DFT results

We ran GGA-PBEsol on substitutional Al on Si sites at the (103)[010] symmetric tilt grain boundary of C11b-MoSi$_{2}$ (A = 0.99 nm² per solute) (remark: not checked against measurements) and found that its min E$_{seg}$ vs. substitutional solute in bulk MoSi$_{2}$ (E$_{seg}$ < 0: segregation favored) is -0.40 eV.
When P substituting for Mo at the coincidence interface of tetragonal MoSi2(110) with TiN(001) (substituting on the most open Mo site, one solute atom per 1.06 nm², matched at 6:12 surface cells, rotated by 1.7°, TiN strained by 2.7% and -3.8%) is calculated with r²SCAN (remark: not checked against measurements; an idealized interface, with no sites tried inside the TiN; the solute relaxes over 1 Å off that site), the segregation energy relative to a substitutional site in bulk MoSi$_{2}$ (negative = favorable segregation) is -4.01 eV.